Simulation summary

| Crystal | Symmetry | System | Theory | Minimum optical phonon frequency ω_min at the Γ point (imaginary modes negative) [cm^-1] |
|---|---|---|---|---|
| C3H5AuClN | P21/m | at 0.5 GPa | rVV10 | 33.68 |